Computed values

When NaScPd2 (space group Fm-3m) is calculated with GGA-PBE, the ΔEf is -0.47 eV atom⁻¹.
When LiLu2CCl2 (space group P-3m1) (face: (0 0 1)) is calculated with r²SCAN, the mean specific surface energy of the Wulff polyhedron is 0.61 J/m^2, the percentage area of the main crystallographic form in the equilibrium habit is 53 %, the ECS flatness is 1.84, the Wulff shape elongation is 1 and the nanoparticle formation energy (size 5 nm) is -1.450 eV atom⁻¹.
We ran r²SCAN+rVV10 on Ba2As (103) (space group I4/mmm) (remark: perhaps lowered by a distortion) and found that its γ_surf is 0.55 J/m^2.
We ran r²SCAN+rVV10 on tricesium bismuthide (space group Fm-3m) and found that its theoretical band-gap energy is 0.92 eV. As measured, it has a band gap of 0.55 eV (β).
When TlBaBiF6 (space group Cmcm) is calculated with r²SCAN, the ΔEf is -2.96 eV atom⁻¹.
When KTaN2 (space group P4/nmm) is calculated with r²SCAN, the ΔEf is -1.02 eV atom⁻¹.
We ran r²SCAN+rVV10 on CsCd (space group R-3m) and found that its mean atomic volume is 56.1 Å^3/atom.
When Sr2CuFeO6 (space group Fm-3m) is calculated with r²SCAN+U, the magnetic moment is 0.00 Bohr magnetons per atom.